Task: estimate the PBEsol result for the band of the Si-H stretch of SiH bonded to Ge (one mode per cell) at the reacting site after the step SiH2Cl* → SiH* + HCl(g) (at two bonded surface atoms (Ge-SiH2Cl and Ge-H)) on otherwise H-terminated Si(110) (computational cell 1.3 nm² in area) (remark: not checked against measurements; the product may have lower forms; rough, from few k-points).
Answer: IR intensity per cell summed over both in-plane directions 250 km/mol